formula; space group; case; theory; remark; result
Zn3CdS3Se; P3m1, #156; neutral V_Zn (site 5 of 6), cell size N_atoms = 48; r2SCAN meta-GGA; doubtful: the moment doesn't fit the electron count, so bands are partly filled on this k-mesh; "net spin magnetic moment per cell 0.998 Bohr magnetons; largest local spin magnetic moment μ_spin 0.296 Bohr magnetons"
SbVO4; P21/c, #14; (001) slab, slab thickness = 7.7 Å; HISS; "not the ground state; doubtful"; calculated band-gap energy 1.87 eV
SnGe2Si4; C2, #5; P_Si (site 2 of 8), substitution level 1/16; r2SCAN meta-GGA; -; "a-axis length 5.686 Å; unit-cell parameter b 39.25 Å; c-axis length 4.030 Å; avg. dopant–NN distance (4 neighbors) 2.393 Å; ΔV_atom/V_atom -0.481 %"
SbGaTe3; P-1; neutral Ga-on-Te antisite (site 3 of 3), 30-atom cell; r2SCAN+D3(BJ); -; "calculated largest gap near E_F 0.441 eV; calculated energy of the lowest unoccupied state relative to the highest occupied state 0.000 eV"
CoPt2Ni; Pmm2; (110) surface, 6.5 Å film; HSE06 hybrid DFT; -; electron work function 4.90 eV
SnAgScS3; Cmcm, #63; (010) slab, slab thickness = 20.5 Å; HISS; -; ionization potential 5.65 eV
Sn3TeSe8; -; P_Se (next to 3 Sn) in a sheet, substitution level 1/24; r2SCAN meta-GGA; -; "a-axis length 7.705 Å; separation of the outermost nuclei along the surface normal 3.292 Å; avg. dopant–NN distance (3 neighbors) 2.581 Å; ΔA_atom/A_atom -0.681 %"
PbAgCs2Cl6; I4/m, #87; -; r2SCAN meta-GGA; -; DOS near E_F (about ±0.4 eV) 0.164 states/eV per atom
RbTl4AgO2S; P4/mmm; -; r2SCAN meta-GGA; -; formation energy per atom -0.46 eV atom⁻¹
InPd3; P63/mmc, #194; (0001) slab, slab thickness = 6.8 Å; DFT-LDA; doubtful; DOS near E_F (about ±0.2 eV) 0.797 states/eV per atom
ordered FeGa0.5Al0.5; Fm-3m, #225; neutral Al_Ga, cell size N_atoms = 32; DFT (PBEsol); -; "DOS near E_F (about ±0.4 eV) 1.124 states/eV per atom; DOS spin polarization near E_F -54.58 %; net spin magnetic moment per cell 10.3 Bohr magnetons; largest local spin magnetic moment μ_spin 0.886 Bohr magnetons"
Ni2MoSi2; P4/mbm, #127; -; DFT (PBEsol); -; compression modulus 231 GPa
MoTaB; -; thin (001)-oriented layer, thickness t ≈ 8 Å (ordered-cell indices), Ni substitution at the outermost Mo sites; DFT (PBEsol); -; "average nearest-neighbor distance ⟨d_NN⟩ 2.193 Å; separation of the outermost nuclei along the surface normal 6.045 Å; shortest interatomic distance between a substituted site and the remainder of the film 2.481 Å"
Be2LiNaP2; P-3m1, #164; (11-20) slab, slab thickness = 3.6 Å; MS1; -; ionization potential 4.27 eV
GaPt2Ti; P63/mmc, #194; -; WC; -; DOS near E_F (about ±0.2 eV) 0.539 states/eV per atom
HfSr2Te4; Pbam, #55; (010) slab, slab thickness = 13.1 Å; r2SCAN meta-GGA; -; specific surface energy 0.50 J/m2
CuRhTi; I4mm, #107; neutral Cu_Ti, cell size N_atoms = 27; TASK; -; DOS near E_F (about ±0.4 eV) 0.484 states/eV per atom
In2FeSe4; I-42m, #121; (101) slab, slab thickness = 5.1 Å; r2SCAN meta-GGA; -; largest local spin magnetic moment μ_spin 3.416 Bohr magnetons
Au2PtMg3; P4/mmm, #123; (101) slab, slab thickness = 6.0 Å; r2SCAN meta-GGA; -; DOS near E_F (about ±0.2 eV) 0.352 states/eV per atom
SnSi5C2Ge4; P3m1, #156; neutral V_Ge (site 3 of 4), cell size N_atoms = 36; vdW-DF3-opt1; -; DOS near E_F (about ±0.4 eV) 0.190 states/eV per atom
Ru5V7; Cmmm, #65; -; PET-MAD-S 1.6 (machine-learned potential); -; "G_H 86.92 GPa; E_Hill 226.4 GPa; Poisson's ratio ν_H in the Hill approximation 0.302; longitudinal wave speed c_L in a polycrystal 5.847 km s⁻¹; isotropic aggregate V_S 3.112 km s⁻¹; Debye temperature derived from elastic moduli 437.1 K"
CmCdO2; P4/mmm, #123; -; HSEsol; -; volume per atom 14.7 Å³/atom
LiH2AsOF6; Imma; neutral F vacancy (site 1 of 2), 44-atom cell; r2SCAN meta-GGA; -; "mean radial displacement of the defect's first coordination shell (positive outward) -0.009 Å; largest host-atom relaxation distance 0.120 Å"
FePd2Al4; R-3m; -; LAK; -; DOS near E_F (about ±0.4 eV) 0.396 states/eV per atom
SnSrO3; Imma, #74; Ir_Sr, substitution level 1/8; MS-B86bl; -; "net spin magnetic moment per cell 3 Bohr magnetons; largest local spin magnetic moment μ_spin 2.386 Bohr magnetons"
In2Pt5Rh; Pbam, #55; -; SCAN; -; DOS near E_F (about ±0.4 eV) 0.697 states/eV per atom
AlInSc4N6; P3m1, #156; Sn_In, substitution level 1/4; HSE06 hybrid DFT; doubtful: it includes the strain energy of another functional's geometry; substitution energy 0.62 eV
Al4Ga3InAs8; Pm, #6; neutral As_Ga (site 2 of 3), 32-atom supercell, elemental reference states; r2SCAN meta-GGA; -; formation energy 2.22 eV
Ni3Co2Rh2Ir; Fmmm, #69; -; BEEF-vdW; -; "DOS near E_F (about ±0.4 eV) 1.377 states/eV per atom; DOS spin polarization near E_F -31.97 %; largest local spin magnetic moment μ_spin 1.735 Bohr magnetons"
CoAuNa2O4; Amm2, #38; neutral O_i, cell size N_atoms = 32; r2SCAN+rVV10; "not the ground state; doubtful"; "net spin magnetic moment per cell 8 Bohr magnetons; largest local spin magnetic moment μ_spin 1.620 Bohr magnetons"
In2AgAu2; Pmmn, #59; neutral In_i, cell size N_atoms = 30; BEEF-vdW; -; DOS near E_F (about ±0.4 eV) 0.322 states/eV per atom
monoclinic CoBa2Si2O7; -; neutral H_i, 24-atom supercell, elemental reference states; rev-vdW-DF2; doubtful: it includes the strain energy of another functional's geometry; formation energy 1.30 eV